[r²SCAN] Ca2Pd2Au3 [C2/m, monoclinic], (110) facet, thickness t = 12.0 Å: surface formation energy = 1.10 J/m²
[GGA-PBEsol] FeIr3Zn2 [Cmmm, orthorhombic], (010) facet, thickness t = 19.0 Å: surface formation energy = 2.43 J/m²
[GGA-PBEsol] LaPd2GeSb [P4/nmm, tetragonal], (110) facet, thickness t = 6.7 Å: surface formation energy = 1.24 J/m²
[GGA-PBEsol] NiS2 [Pnnm], (100) surface, 18.1 Å film: surface formation energy = 0.68 J/m²
[TM] AgBSe2 [I-42d, tetragonal], (110) facet, thickness t = 8.0 Å (remark: doubtful: it includes the strain energy of another functional's geometry): surface formation energy = 0.25 J/m²
[vdW-DF2] AgCuNiSn [P21/m], (010) surface, 8.6 Å film (remark: doubtful: it includes the strain energy of another functional's geometry): surface formation energy = 0.28 J/m²
[PET-OMAD-S (machine-learned potential)] Rb2AgTaS4 [Fddd, orthorhombic], (010) facet, thickness t = 16.9 Å: surface formation energy = 0.22 J/m²
[HSE03] PrAlH6 [R-3m], (11-20) surface, 12.6 Å film (remark: doubtful: it includes the strain energy of another functional's geometry): surface formation energy = 0.42 J/m²
[LDA] Hf2Ta3VC6 [C2/m, monoclinic], (100) facet, thickness t = 14.1 Å (remark: doubtful: it includes the strain energy of another functional's geometry): surface formation energy = 4.05 J/m²
[r²SCAN] Fe3Pt2Ni [C2/m], (010) surface, 7.9 Å film: surface formation energy = 2.14 J/m²
[r²SCAN] hafnium dodecaboride [Fm-3m, cubic], (001) facet, thickness t = 3.7 Å: surface formation energy = 3.85 J/m²
[WC] CoNiAs [F-43m, cubic], (110) facet, thickness t = 7.6 Å (remark: doubtful: it includes the strain energy of another functional's geometry): surface formation energy = 1.71 J/m²
[r²SCAN] ordered Rb0.5K0.5N2 [C2/m, monoclinic], (010) facet, thickness t = 6.7 Å: surface formation energy = 0.28 J/m²
[GGA-PBEsol] WPd4Au [Pmmm, orthorhombic], (110) facet, thickness t = 4.5 Å: surface formation energy = 1.71 J/m²
[vdW-DF2] bismuth oxyselenide [C2/c, monoclinic], (100) facet, thickness t = 4.1 Å (remark: doubtful: it includes the strain energy of another functional's geometry): surface formation energy = 0.32 J/m²
[BEEF-vdW] Sc4RuCu2Ga [R-3m, rhombohedral], (10-10) facet, thickness t = 6.6 Å (remark: doubtful: it includes the strain energy of another functional's geometry): surface formation energy = 1.58 J/m²
[PET-OMat-S (machine-learned potential)] Ru5PdGa6 [Immm, orthorhombic], (001) facet, thickness t = 12.7 Å: surface formation energy = 1.56 J/m²
[HSE] zirconium monosulfide [P4/nmm, tetragonal], (100) facet, thickness t = 16.1 Å (remark: doubtful: it includes the strain energy of another functional's geometry): surface formation energy = 1.21 J/m²
[PET-MAD-S 1.6 (machine-learned potential)] Nb2Mo2CN3 [P2/m, monoclinic], (110) facet, thickness t = 7.6 Å: surface formation energy = 2.08 J/m²
[SevenNet-0 (machine-learned potential)] ScPtIn2 [I4/mmm, tetragonal], (100) facet, thickness t = 6.7 Å: surface formation energy = 0.78 J/m²
[r²SCAN] LaRhNiP2 [P4/nmm, tetragonal], (100) facet, thickness t = 6.1 Å: surface formation energy = 1.18 J/m²
[r²SCAN] BaTeO4 [P21/c], (001) surface, 20.3 Å film: surface formation energy = 0.50 J/m²
[rSCAN] Cs2NaScH6 [Fm-3m, cubic], (110) facet, thickness t = 12.5 Å (remark: doubtful: it includes the strain energy of another functional's geometry): surface formation energy = 0.32 J/m²
[HSE] Pt3Ni2Al [Cmmm, orthorhombic], (010) facet, thickness t = 5.8 Å (remark: doubtful: it includes the strain energy of another functional's geometry): surface formation energy = 1.88 J/m²
[optB88-vdW] SrRhAs [P213], (001) surface, 13.0 Å film (remark: doubtful: it includes the strain energy of another functional's geometry): surface formation energy = 1.10 J/m²
[GGA-PBEsol] Hf3Zr2CN4 [I4mm, tetragonal], (110) facet, thickness t = 6.8 Å: surface formation energy = 1.65 J/m²
[HSE] Mg2CdZn2Te5 [I-4m2, tetragonal], (100) facet, thickness t = 6.7 Å: surface formation energy = 0.31 J/m²
[GGA-PBEsol] Hf2CN4 [P-3m1, trigonal], (10-11) facet, thickness t = 5.7 Å: surface formation energy = 0.93 J/m²
[GGA-PBEsol] Y6PdBi2 [P-62m, hexagonal], (10-10) facet, thickness t = 21.7 Å: surface formation energy = 0.97 J/m²
[r²SCAN] Ca4Au5In [P4/mmm], (110) surface, 7.6 Å film: surface formation energy = 0.63 J/m²
[GGA-PBEsol] InAu2SnBi [C2/m], (010) surface, 4.4 Å film: surface formation energy = 0.55 J/m²
[r²SCAN] HfZr5N5 [C2/m, monoclinic], (100) facet, thickness t = 9.6 Å: surface formation energy = 2.88 J/m²